First-principles data

| compound | symmetry | case | functional | remark | result |
|---|---|---|---|---|---|
| ZnEt2 adsorbed on a free monolayer of MoS2, with one top S in 16 missing | - | adsorbed as the whole molecule, 0.72 per square nanometre | rev-vdW-DF2//r²SCAN+rVV10 | not checked against measurements | E_ad (negative values indicate attraction to the surface) -0.55 eV |
| polar o-Hf0.5Zr0.5O2 with 18.8% of the cations replaced by Bi and 4.69% of the O sites left vacant as compensation | - | zero stress, single Hf13Zr13Bi6O61 SQS, homogeneous polarization switching via Pbcm, O ions crossing the cation planes | r²SCAN+rVV10 | - | average volume per cation in the transition-state structure 34.38 Å^3; calculated band gap (at the transition state) 2.51 eV |
| amorphous In-Ga-Zn oxide (In:Ga:Zn = 2:1:3) | - | O atom (bonded to 2 In and 2 Zn at 1.88 to 2.39 Å), defect-free, quenched sample 1 | LAK on r²SCAN geometries | such values missed their lab check; a learned potential made the glass | ¹⁷O quadrupole coupling C_Q (eQV_zz/h) 3.23 MHz |
| amorphous multicomponent oxide with In, Ga and Zn cations in a mole ratio of 2:3:1 | - | H atom (neighbours Ga at 1.63 Å (which has 4 O), Ga at 2.00 Å (5 O); nearest O at 2.41 and 2.53 Å) at an O vacancy holding one H (charge 0; as H on metal; the missing O was bonded to 2 In and 2 Ga; nearest metals In at 1.7 Å, Zn at 1.8 Å, Ga at 2.2 Å, Ga at 3.2 Å and Ga at 3.6 Å) | HSE06 on r²SCAN geometries | not checked against measurements; a learned potential made the glass; it may ionize in a larger cell; this form is never the stable one in HSE06 | ¹H a_iso 25.3 MHz; smallest-magnitude principal value of the ¹H hyperfine tensor 24.2 MHz; ¹H hyperfine coupling tensor principal component (intermediate in magnitude) 24.6 MHz; strongest principal hyperfine coupling to the hydrogen-1 nucleus 27.2 MHz |
| MoIr3 | P63/mmc | r2SCAN structure | PBEsol + Boltzmann transport with a constant mean free path | the same calculation in r2SCAN missed its lab check | 295 K Hall concentration (unsigned, from the mean Hall coefficient) 13.5 ×10²² cm⁻³; Hall mobility μ_H at 295 K per nanometer of mean free path 0.506 cm2/V·s |
| splitting of MoO(OH)* into co-products MoO* and OH* on the (111) face of molybdenum | - | - | rev-vdW-DF2 | this method puts whole depositions too far uphill | reaction energy at infinite separation of the adsorbed species 0.38 eV |
| HCOO* on CO-precovered Rh(111), 6.0 CO nm⁻² | - | periodic surface cell of 1.01 square nanometres | r²SCAN+rVV10//rev-vdW-DF2 | the same calculation in rev-vdW-DF2 missed its lab check on clean surfaces; the slab's lower magnetic state isn't used | reaction energy to form it from the gases H2O, CH4 and H2 1.13 eV; coverage-induced change in adsorption energy from the clean surface (positive if weaker) -0.04 eV |
| clean Ru(0001) surface | - | reaction [C4H9S]* + AlMe3 → Me* + [C4H9S]AlMe2 (AlMe3 = trimethylaluminium) at a full inhibitor layer of butanethiol (bound by BuSH → C4H9S* + ½ H2; 5.7 per nm²), supercell area 1.57 nm², p_gas = 10 Pa | transition-state theory on r²SCAN+rVV10 | not checked against measurements; with estimated vibrations | E_a for desorption of the gaseous product (Arrhenius, 250 °C) 1.12 eV; log10 of the prefactor of desorption of the gaseous product in s⁻¹ at 250 °C 20.4; log10(k_des/s⁻¹) of the gaseous product at 250 °C 9.6 |
| hydrogenated silicon nitride glass (SiN:H, H atomic fraction 20%) represented by Si44N62H26 | - | one H2O molecule, most stable site in a single supercell, center 2.04 Å from the nearest unperturbed host atom, shortest guest–host distance d(O–H) = 1.95 Å | PBE0-D3(BJ) on r²SCAN+rVV10 geometries | not checked against measurements; the glass is a bond-switching model; for the intact gas, which may also react with the glass | energy of solution from the gas phase (negative if energetically favourable) -0.66 eV |
| ZnInGaO4 (indium gallium zinc oxide) | No. 160 | zirconium-on-zinc substitution (Zr(Zn)) | r²SCAN | - | Zr–O nearest-neighbour bond length for charge +2 1.99 Å; displacement of Zr from the lattice site in charge state +2 0.04 Å |
| Al(C2H5)3Cl(ads) → Al(C2H5)2Cl(ads) + C2H5(ads) on mixed-terminated (Al/Rh) RhAl(110) | - | - | RPBE//rev-vdW-DF2 | - | reaction barrier measured from the adsorbed reactant 0.37 eV |
| Si2H6* on NbSi2(10-12) (Si-terminated) with 5.2 I per nm² pre-adsorbed | - | periodic surface cell of 1.53 square nanometres | optB88-vdW//rev-vdW-DF2 | the same calculation in rev-vdW-DF2 missed its lab check on clean surfaces; the surface itself rearranges; an adsorbed state may be short-lived | adsorption energy, with more negative values meaning stronger binding -0.55 eV |
| Zn-doped tetragonal (P42/nmc) Hf0.5Zr0.5O2 with Zn on 3.12% of cation sites and compensating vacancies on 1.56% of O sites | - | relaxed lattice parameters and positions (zero stress), one Zr16Hf15ZnO63 SQS, no configurational averaging | DFT-LDA | not checked against measurements | calculated band gap (counting any defect levels) 4.05 eV |
| α-SiO2(0001) (quartz) with 9.7 geminal Si–OH groups per nm² | - | N atom (in C12H31N4W; bonded to 2 C and W) of reacted W(NtBu)2(NMe2)2 (turned into C12H31N4W (with H from the slab, on O)), adsorbate coverage of 0.70 per nm² | r²SCAN ΔSCF on r²SCAN+rVV10 geometries | its lab check passed, but had no case like this; other products may be lower | N 1s binding energy (referenced to the vacuum level of the adsorbate-free surface, calibrated to one measured line) 402.92 eV |
| LuAu3 | Pmmn | r2SCAN structure, axes a < c < b | HSE | - | Sharvin conductance per unit area through the (001) plane 0.408 ×10¹⁵ S/m²; Sharvin conductance per unit area through the (100) plane 0.568 ×10¹⁵ S/m²; Sharvin conductance per unit area through the (010) plane 0.596 ×10¹⁵ S/m²; Sharvin conductance per unit area through the (110) plane 0.564 ×10¹⁵ S/m²; Sharvin conductance per unit area through the (101) plane 0.521 ×10¹⁵ S/m²; Sharvin conductance per unit area through the (011) plane 0.532 ×10¹⁵ S/m² |
| H-Si(100) surface (2×1, 1 H on each dimer atom) | - | etch step (*O)2(*SiH)SiH + HCl(g) → (*O)(*SiH)SiHCl + *OH (HCl breaking the Si-O back bond; O inserted in two of its back bonds), lateral cell size: 1.18 nm² | rev-vdW-DF2//r²SCAN+rVV10 | r2SCAN+rVV10 missed its lab check on barriers | intrinsic activation barrier (referenced to the adsorbed reactants) 0.54 eV; saddle-point energy relative to the separated-reactant asymptote 0.25 eV; reverse barrier height 0.48 eV; E_a,overall (largest value of later-state energy minus earlier-state energy) 0.57 eV |
| Si dangling bond with two Ge back bonds and one Si back bond near the interface between a HfO2/SiO2 stack and Si0.75Ge0.25(001) strained to the Si lattice constant | - | 0.6 Å into the Si0.75Ge0.25 from interface 4, the lower (001) face of Si0.75Ge0.25 against SiO2, total charge 0, reaction: Si• + H2 → Si-H + H | r²SCAN + harmonic transition-state theory | one path at one site in one model; the released atom ends up bonded, not free; an end point may not be fully relaxed; only H's modes are counted; no tunnelling; the same calculation in HSE06 missed its lab check | k_H/k_D for the forward reaction at 125 °C 4.8; k_H/k_D for the forward reaction at 400 °C 2.8 |
| C at the Mo(110)/TiN(111) coincidence interface with Ti-terminated TiN | - | one solute atom per 0.98 nm², with TiN strained 0.2% and -2.7% to fit a 14:13 surface-cell match at 0.8° rotation | RPBE | the same calculation in r2SCAN missed its lab check; an idealized interface, with no sites tried inside the TiN | Rice-Wang ΔW_sep per solute, solute retained on the cleaved Mo surface (< 0 embrittling) 0.63 eV |
| H_i in a-In2O3 | - | in charge state -1, with hydrogen bound to three indium atoms (2.11, 2.20, 2.40 Å) and 2.44 Å from the nearest oxygen | r²SCAN | a learned potential made the glass; this method's wavenumbers just missed their lab check | highest harmonic wavenumber of H 923 1/cm; net charge on H by Bader partitioning -0.51 e |
| Pca2₁ HfO2 with 6.25% Ce on the cation sites | - | Hf30Ce2O64 SQS (one configuration), (001) film strained biaxially by 0%, collective polarization reversal, o-t-o path | r²SCAN+rVV10 | not checked against measurements | polarisation switching barrier 75.0 meV per formula unit; energy of the polarization-reversed state with respect to the starting state, for a fixed dopant arrangement 3.3 meV per formula unit; ½ΔP on switching, c-axis component 51.6 μC/cm² |
| SiO2 on polar Al0.25Ga0.75N surfaces | - | model's 4 Ga atoms bonded to three O and one N in the amorphous SiO2 in a stack | PBEsol on HSE06 geometries | atoms' shifts narrowly missed their lab check; one small model of the interface; includes this model's interface dipole | site-averaged Ga 2p XPS binding energy shift from the mean peak position inside the Al0.25Ga0.75N (initial-state approximation) -0.63 eV; minimum gallium 2p binding energy shift excluding final-state effects, measured from the average line inside the Al0.25Ga0.75N -0.85 eV; maximum initial-state Ga 2p binding energy shift relative to the average line inside the Al0.25Ga0.75N -0.29 eV |
| B-Ta2O5 | C2/c | As on Ta's site | DD-RSH-CAM | - | As–O nearest-neighbour bond length for charge +2 1.70 Å; displacement of As from the lattice site in charge state +2 0.20 Å; As–O nearest-neighbour bond length for charge +1 1.79 Å; displacement of As from the lattice site in charge state +1 0.24 Å; As–O nearest-neighbour bond length for charge 0 1.74 Å; displacement of As from the lattice site in charge state 0 0.13 Å |
| Pt(CH3)(ads) → Pt(ads) + CH3(ads) on PtSi(011) (Si termination, axis order b < a < c) | - | - | harmonic transition-state theory on RPBE//rev-vdW-DF2 | the barrier may be too low, as DFT didn't follow the whole path; an earlier saddle may be higher | log10(k_f/s⁻¹) at 200 °C 7.0; log10(k_f/s⁻¹) at 300 °C 7.8; log10(k_f/s⁻¹) at 400 °C 8.4; log10 of the reverse reaction rate per site in s⁻¹ at unit coverages and 300 °C 6.7 |
| Ge-doped wurtzite AlN with Ge on 6.25% of cation sites and charge-compensating vacancies on 2.08% of cation sites | - | relaxed lattice parameters and positions (zero stress), one Al44Ge3N48 SQS, no configurational averaging | DFT-LDA | the same calculation in r2SCAN+rVV10 missed its lab check | electronic dielectric constant in the basal plane 4.54; ε∞ (E ∥ c) 4.76 |
| ZrN (zirconium nitride) | No. 225 | Cl at a vacancy trap on the Zr sublattice | r²SCAN+rVV10 on rescaled r²SCAN geometries | not checked against measurements; the small cell strains the interstitial, raising its energy | log₁₀ c_v for 50% Cl trapping at 100 °C (c_v in vacancies per host atom) -49.0; log₁₀ c_v for 50% Cl trapping at 400 °C (c_v in vacancies per host atom) -27.4; log₁₀ c_v for 50% Cl trapping at 800 °C (c_v in vacancies per host atom) -17.3 |
| gaseous ZnI2 | - | name: zinc diiodide | r²SCAN-D4//ωB97X-D3(BJ) | not checked against measurements | adiabatic ionization energy 9.30 eV; adiabatic electron affinity (EA_a) 1.44 eV |
| Ti(C2H4)Cl3 adsorbed on Al-terminated γ-TiAl(110) | - | - | rev-vdW-DF2 | - | d_max(Ti-Cl) within the adsorbate 2.51 Å |
| zinc-blende Si0.5Ge0.5 | - | platinum-on-silicon substitution (Pt(Si)), atomically ordered alloy, global-minimum geometry for each charge state q | HSE | not checked against measurements | ΔE^f (q = +1, E_F = E_v, hydrostatic, ΔV/V_0 = -1.5%) 11 meV; ΔE^f (q = +1, E_F = E_v, hydrostatic, ΔV/V_0 = +1.5%) -11 meV; strain-induced change in formation energy of the defect in charge state +1 with the Fermi level at the valence band maximum, most favourable orientation, (001) biaxial strain of +2% 59 meV; strain-induced shift in formation energy for the lowest-energy defect orientation, uniaxial stress along [110], -1% strain, q = +1, E_F = E_VBM 47 meV; strain-induced shift in formation energy for the lowest-energy defect orientation, uniaxial stress along [110], +1% strain, q = +1, E_F = E_VBM -27 meV |
| amorphous multicomponent oxide with In, Ga and Zn cations in a mole ratio of 1:3:2 | - | O atom (bonded to 2 Ga and 1 Zn; 3.80 Å from the defect) at interstitial H (charge -1; as a hydroxyl; nearest metals Ga at 2.3 Å, Zn at 2.6 Å, Ga at 2.7 Å, Zn at 2.9 Å and Zn at 3.3 Å) | r²SCAN | such values missed their lab check; a learned potential made the glass; metals trap two of the electrons, and in HSE06 such forms are almost never as stable as charge +1 | ¹⁷O quadrupole coupling C_Q (eQV_zz/h) 4.54 MHz; EFG asymmetry parameter η 0.60 |
| gaseous Zn4(OCH2tBu)4(Et)4 in the saturated vapor over solid Zn4(OCH2tBu)4(Et)4 | - | molecular crystal, space group P42/n, Z = 2 in the primitive cell | r²SCAN+rVV10//rev-vdW-DF2 | the same calculation in rev-vdW-DF2 missed its lab check on differences between like compounds; melting and decomposition are ignored; a very soft mode may overstate the entropy and pressure | equilibrium mole fraction at the temperature corresponding to a vapor pressure of 1 mmHg 0.71 |
| lutetium-doped wurtzite Al0.83Sc0.17N (16.7% of cation sites) | - | relaxed lattice parameters and positions (zero stress), one Al32Sc8Lu8N48 SQS, no configurational averaging | r²SCAN | - | longitudinal acoustic velocity along c (open circuit) 7.49 km s⁻¹ |
| 4H-SiC (space group P6₃mc) with 1.56% of the C atoms replaced by N (7.6×10²⁰ cm⁻³) | - | neutral dopants periodically arranged on quasi-cubic sites (4 Si neighbors, symmetry 3m), undoped lattice constants from r2SCAN, SOC omitted | r²SCAN | the same calculation in HSE06 missed its lab check; another form is close in energy, and other methods may prefer it | optical mass m_opt of the unperturbed host bands filled to the same electron concentration 0.420 mₑ; unscreened plasma energy of the undoped host in the rigid-band approximation at the same electron concentration 1.57 eV |